Computed values

Task: estimate the r2SCAN+rVV10//rev-vdW-DF2 result for the reaction Ru(dmpd)2* + H* → Ru(dmpd)* + Hdmpd* on Ru(0001) (Hdmpd: 2,4-dimethyl-1,3-pentadiene, dmpd: 2,4-dimethylpentadienyl) (remark: this method puts whole depositions too far uphill).
Answer: ΔrE for separately adsorbed species -2.69 eV

Task: estimate the ωB97X-D3(BJ) result for the saddle point for the gas-phase Pt(NH₂)F₅ + NH₃ → Pt(NH₂)₂F₄ + HF protonolysis reaction (on the S = 1 surface).
Answer: abs(ν_imag) 204 cm⁻¹, sum of Hirshfeld atomic charges Σq over the fragment from reactant 1 -0.31 e and sum of atomic spin populations over the first reactant 1.09

Task: estimate the optB86b-vdW on r2SCAN geometries result for a germanium atom occupying a rhodium lattice site in RhAl (rhodium aluminide) [No. 221] (rich limits from the elemental reference phases or the onset of spontaneous vacancy formation, neglecting secondary compound phases) (remark: not checked against measurements).
Answer: dissolution energy of Ge from bulk Ge (Rh-rich) 3.48 eV and dissolution energy of Ge from bulk Ge (Al-rich) 1.75 eV

Task: estimate the DFT (r2SCAN) result for v_Be-mediated Li_Be diffusion in wurtzite beryllium monoxide [No. 186] (path: the lowest for long-range travel within one plane, charge -3) (remark: the pair may not be bound; a rival form or path lies close; not checked against measurements).
Answer: lowest principal value of the elastic dipole difference, saddle point minus orientation-averaged ground state (positive = expansive) -6.2 eV, middle principal value of the elastic dipole difference between the transition state and the orientational average of the ground state, positive for expansion -1.6 eV and ΔP_max, largest principal elastic dipole of the transition state after subtracting the orientation-averaged ground-state dipole (positive for dilatation of the crystal) 5.6 eV

Q: What does HSE06 on r2SCAN geometries give for a Ga atom (bonded to 4 O; to 5 O without the defect; 2.29 Å from the defect) at an O vacancy (charge +2; the missing O was bonded to 1 In, 2 Ga and 1 Zn; nearest metals In at 2.2 Å, Ga at 2.3 Å, Ga at 2.3 Å, Zn at 2.4 Å and Ga at 3.2 Å) in amorphous In-Ga-Zn oxide (In:Ga:Zn = 1:2:1) (remark: such values missed their lab check; a learned potential made the glass; includes a lasting rearrangement of the glass)?
A: The ⁷¹Ga quadrupole coupling constant (C_Q) is 18.2 MHz.

Q: What does r2SCAN molecular dynamics give for one impact of a neutral 25 eV Br atom on fluorinated monoclinic HfO₂(1̄11) surface with 18.3 F atoms per nm² (incident at 90° to the surface plane, undeflected path 1.14 Å from F and 1.30 Å from Hf, respectively 1.0 Å above and 0.5 Å below the highest host atom, depth positive below that atom, target temperature 0 K) (remark: one trajectory, not a mean)?
A: The depth of the incident particle at 1.2 fs is -4.19 Å, the depth of the incident particle at 9.3 fs is -3.56 Å, the depth of the incident particle at 17.4 fs is -2.93 Å, the depth of the incident particle at 25.6 fs is -2.30 Å, the depth of the incident particle at 34.7 fs is -1.68 Å and the depth of the incident particle at 45.1 fs is -1.07 Å.

Q: What does harmonic transition-state theory on r2SCAN+rVV10//rev-vdW-DF2 give for the reaction CH4* → CH3* + H* on Si-terminated NbSi2(10-12) precovered with 7.8 CH3 per nm² (1.53 nm² cell) (remark: the same calculation in rev-vdW-DF2 missed its lab check on clean surfaces' barriers; the surface itself rearranges; may include a further rebuilding of the surface)?
A: The log₁₀ of the forward rate constant kf (s⁻¹) at 200 °C is -2.9, the log₁₀ of the forward rate constant kf (s⁻¹) at 300 °C is -0.7, the log₁₀ of the forward rate constant kf (s⁻¹) at 400 °C is 0.8 and the log10 of the reactive sticking coefficient at 300 °C, neglecting site blocking by the layer is -12.4.

Q: What does r2SCAN+rVV10 with HSE06 band edges give for an oxygen atom occupying a sulfur lattice site in ordered GeSe₀.₂₅S₀.₇₅ [No. 2] (alloy with ordered site occupancy, 2i crystallographic site with 3 adjacent germanium atoms, 2.43 Å away on average) (remark: a charge may not be stable; a further charge may be stable)?
A: The most positive stable charge state is 0.00 e and the lowest thermodynamically stable charge state is -2 e.

Q: What does hybrid DFT (HSE06) give for the iron-germanium pair (Fe_Ga–Ge_Ga) in α-gallium mononitride (charge +1, spin 5/2, about Cs symmetry, nucleus: Ga with 4 N at 1.94 to 1.95 Å, 3.18 Å from the atom with the most spin, mean of 2 alike) (remark: the sign means little, as η is near 1)?
A: The ⁶⁹Ga quadrupolar coupling constant CQ is 3.57 MHz and the nuclear quadrupole coupling asymmetry η is 0.97.

Q: What does PBEsol on HSE06 geometries give for the magnesium-yttrium pair (Mg_Al–Y_Al) in sapphire (aluminum(III) oxide) (charge 0, spin 1/2, about C1 symmetry, nucleus: Al with 6 O at 1.80 to 1.99 Å, 1.97 Å from the atom with the most spin) (remark: the isotropic part lacks core polarization)?
A: The ²⁷Al Fermi contact coupling A_iso is -12.5 MHz and the ²⁷Al anisotropic hyperfine constant b (A∥ = a + 2b) is -0.55 MHz.

Task: estimate the transition-state theory on HSE06-D3(BJ)//r2SCAN+rVV10 result for the ligand transfer F* + AlCl(CH3)2 → Cl* + AlF(CH3)2, which hands Cl to a top Al atom (originally bonded to 5 F) on α-AlF3(11-20) (1.39 nm² cell) (remark: r2SCAN+rVV10 missed its lab check on barriers; a higher saddle may lie on the way; a lower path may exist; the products lie above the transition state).
Answer: lg(k/s⁻¹) at 150 °C, reactant already adsorbed 10.2, lg(k/s⁻¹) at 250 °C, reactant already adsorbed 10.6 and lg(k/s⁻¹) at 350 °C, reactant already adsorbed 10.8

Task: estimate the r2SCAN+rVV10 result for the reaction O-Zr(C5H5)(NMe2)2* + H2 → O-ZrH(C5H5)(NMe2)* + HNMe2 (co-reactant's ligand exchange; following O-H* + ZrCp(NMe2)3 → O-Zr(C5H5)(NMe2)2* + HNMe2; the grafted Zr is bonded to one O of the surface) on α-cristobalite SiO₂(101) at a hydroxyl coverage of 4.9 nm⁻² (one OH per silanol Si) (1.63 nm² supercell) (remark: this method missed its lab check on barriers; other bonds change too).
Answer: back-reaction barrier from the surface-bound products 0.96 eV

Task: estimate the r2SCAN on r2SCAN+rVV10 geometries result for a (0001) slab in vacuum with 7 cation layers cleaved from bulk wurtzite GaN (space group P6_3mc) (2×2 supercell, 3 OH⁻ added on the face P points toward and 3 H⁺ on the opposite face, 1 substitutional In_Ga per 35 Å² in the middle layers) (remark: not checked against measurements; sensitive to the arrangement of H; its sign can depend on which middle layer the dopants took).
Answer: doping-induced shift of the vacuum level at the positive polar face relative to that at the negative polar face -0.11 eV

Q: What does r2SCAN+rVV10 give for Zr(NEtMe)4 adsorbed on hydroxylated β-Ga2O3(010), with 5.8 terminal OH and 5.8 bridging OH per nm² (associative (non-dissociative) adsorption at 0.49 nm⁻²) (remark: at best metastable, as a reacted form is lower in r2SCAN+rVV10)?
A: The E_def,surf is 0.14 eV, the adsorbate distortion energy is 0.57 eV, the interaction energy of the deformed adsorbate and surface is -2.36 eV and the nonlocal dispersion contribution to the adsorption energy is -0.98 eV.

Task: estimate the transition-state theory on r2SCAN+rVV10 result for the etch step (*Ge)2(*GeH)Ge(OH) + H2O(g) + H2O(g) → (*Ge)2Ge(OH)2 + *GeH2 + H2O(g) (H2O breaking the Ge-Ge dimer bond, with a second H2O as the proton's relay) on Ge(100)-(2×1), with one H on each dimer atom (1.28 nm² cell) (remark: this method missed its lab check on barriers).
Answer: log10 of the rate constant in s⁻¹ for passage from the adsorbed state through the TS at 25 °C -5.2, log10 of the rate constant in s⁻¹ for passage from the adsorbed state through the TS at 250 °C 2.0 and log10 of the rate constant in s⁻¹ for passage from the adsorbed state through the TS at 600 °C 5.7

Q: What does one-shot HSE06 on r2SCAN+rVV10 orbitals and geometries give for a Pca2_1 HfO₂ (001) slab in vacuum (6 cation layers) (polar c axis, 1×2 supercell, 2 OH⁻ adsorbed on the positive surface and as many H⁺ on the negative, 1 Be substituting for Hf and 1 O vacancy, all per 52 Å² cell, dopants in the central layers) (remark: not checked against measurements; sensitive to the arrangement of H; the k-mesh can miss a band edge)?
A: The IP (P⁻ surface) is 7.92 eV, the electron affinity χ of the positively poled surface is 1.99 eV, the χ (P⁻ surface) is 2.62 eV and the computed Eg (counting any surface states) is 5.30 eV.